Computed values

Compound  Symmetry  Case  Functional  Result
NiAs-type scandium monotelluride  -  Sc-site W, 5.56% W  SOGGA11  D(E) averaged from about 0.4 eV below to about 0.4 eV above EF 0.806 states/eV per atom
Mo4NbW2 (100) surface  Fmmm  7.9 Å film  PBEsol  D(E) averaged from about 0.2 eV below to about 0.2 eV above EF 0.916 states/eV per atom
Ba3GaO5  I4/mcm  neutral vacant Ba site (8-fold site), 36-atom cell  r2SCAN  average outward movement of the atoms coordinating the defect site 0.180 angstrom; maximum change in position of a host atom 0.222 angstrom
rock-salt neptunium monotelluride  -  Te-site I, 1 in 16  LDA  D(E) averaged from about 0.4 eV below to about 0.4 eV above EF 3.599 states/eV per atom; spin polarisation in the vicinity of the Fermi level 85.77 %; total magnetization of the cell 70.77 μ_B; max. atomic spin moment ms 3.874 μ_B